Calculated properties

Compound & System & Theory & Remark & Result \\
\hline
pristine Ru(0001) & bis(ethylcyclopentadienyl)ruthenium adsorbed on a full inhibitor layer of acetic acid (bound by AcOH → C2H3O2* + ½ H2; 7.6 per nm²), 1.57 nm² slab cell, gas phase at 10 Pa & transition-state theory on optB88-vdW//r2SCAN+rVV10 & not checked against measurements; with estimated vibrations & log10 of the equilibrium fractional coverage of the molecular (non-dissociated) precursor state at 250 °C, ignoring its reactions -9.1 \\
amorphous Si$_{3}$N$_{4}$ surface with 4.3 NH$_{2}$ nm⁻² and 4.3 NH nm⁻² & (2,4-dimethylpentadienyl)(ethylcyclopentadienyl)ruthenium adsorbed on a full inhibitor layer of acetylacetone (enol) (bound by Hacac + NH2* → C5H7O2* + NH3; 3.4 per nm²), less one molecule per cell,, 1.16 nm² slab cell, gas phase at 10 Pa & transition-state theory on r2SCAN+rVV10 & not checked against measurements; crowded by its periodic images; one patch of a glass that a learned potential made; the slab has a lower form; with estimated vibrations & log10 of the equilibrium fractional coverage of the molecular (non-dissociated) precursor state at 250 °C, ignoring its reactions -7.0 \\
amorphous SiO2 with 4.1 OH per nm² & MoCl5 adsorbed on a full inhibitor layer of 2,2,6,6-tetramethyl-3,5-heptanedione (enol) (bound by Hthd + OH* → C11H19O2* + H2O; 1.4 per nm²), 1.45 nm² cell, gas at 10 Pa & transition-state theory on rev-vdW-DF2//r2SCAN+rVV10 & not checked against measurements; one patch of a glass that a learned potential made; the reference layer relaxed to a lower form; the slab has a lower form; with estimated vibrations & log10 of the equilibrium fractional coverage of the molecular (non-dissociated) precursor state at 400 °C, ignoring its reactions -9.2 \\
pristine Cu(111) & tetrakis(dimethylamido)hafnium adsorbed on a full inhibitor layer of pivalic acid (bound by tBuCOOH → C5H9O2* + ½ H2; 3.4 per nm²), 1.48 nm² slab cell, gas phase at 10 Pa & transition-state theory on optB88-vdW//r2SCAN+rVV10 & not checked against measurements; with estimated vibrations & log10 of the equilibrium fractional coverage of the molecular (non-dissociated) precursor state at 250 °C, ignoring its reactions -8.4 \\
pristine W(110) & MoOCl4 adsorbed on a full inhibitor layer of ethanol (bound by EtOH → C2H5O* + ½ H2; 6.7 per nm²), 1.48 nm² slab cell, gas phase at 10 Pa & transition-state theory on r2SCAN+rVV10 & not checked against measurements; each molecule is taken to wait as the bound ion; the adsorbed precursor is ionized, so this holds only at about one per cell; with estimated vibrations & log10 of the equilibrium fractional coverage of the molecular (non-dissociated) precursor state at 400 °C, ignoring its reactions 0.0 \\
amorphous Al2O3 with 7.2 OH per nm² & WCl5 adsorbed on a full inhibitor layer of (dimethylamino)trimethylsilane (bound by SiMe3(NMe2) + H* → SiC3H9* + C2H7N; 2.7 per nm²), 1.11 nm² cell, gas at 10 Pa & transition-state theory on optB88-vdW//r2SCAN+rVV10 & not checked against measurements; one patch of a glass that a learned potential made; the slab has a lower form; with estimated vibrations & log10 of the equilibrium fractional coverage of the molecular (non-dissociated) precursor state at 400 °C, ignoring its reactions -7.1 \\
TiN(111), with a full layer of O in the places of the next N, and H on one O in three & MoO2Br2 adsorbed, 0.93 nm² cell, gas at 10 Pa & transition-state theory on optB88-vdW//r2SCAN+rVV10 & not checked against measurements; crowded by its periodic images; the adsorbed molecule is an ion & log10 of the equilibrium fractional coverage of the molecular (non-dissociated) precursor state at 250 °C, ignoring its reactions -2.5 \\
pristine Mo(110) & bis(ethylbenzene)molybdenum adsorbed on a full inhibitor layer of pyridine (bound by pyridine → C5H4N* + ½ H2; 4.6 per nm²), less one molecule per cell,, 1.54 nm² slab cell, gas phase at 10 Pa & transition-state theory on optB88-vdW//r2SCAN+rVV10 & not checked against measurements; a structure isn't fully relaxed; with estimated vibrations & log10 of the equilibrium fractional coverage of the molecular (non-dissociated) precursor state at 250 °C, ignoring its reactions -7.7 \\